We ran r2SCAN on Ru self-diffusion along the (20-21)[1-210] symmetric tilt grain boundary in hcp Ru (remark: this method missed its lab check) and found that its migration barrier of the Ru vacancy (along [1-210]) is 1.09 eV, its migration barrier of the Ru vacancy (along [10-1-4]) is 2.36 eV and its migration barrier of the Ru self-interstitial (along [1-210]) is 0.23 eV.